Calculated properties

According to r²SCAN, a neutral copper-on-scandium antisite (site 3 of 3) in tetragonal CuSc5Zn4 in #123 (40-atom cell) has an electronic density of states near the Fermi level (within about 0.4 eV) of 0.711 states/eV per atom.

At the GGA-PBEsol level, a neutral aluminum vacancy defect (site 1 of 2) in tetragonal Al2FeMn in #119 (36-atom cell) shows an electronic density of states near the Fermi level (within about 0.4 eV) of 0.756 states/eV per atom, a spin polarisation of the electronic states near the Fermi level of -32.23 %, a total spin moment ms of the cell of 42.17 μ_B and a largest atomic spin magnetic moment of 2.723 μ_B.